DFT results

formula & system & method & remark & distance between Ir and its 4 nearest C neighbours [angstrom] & harmonic iridium–carbon stretch constant for the 4 closest carbon atoms [eV/Å²] \\
\hline
3C-SiC & Ir-on-Si substitution, charge +1 & PBEsol & from a small supercell, whose images affect the defect strongly & 1.97 & 12.0 \\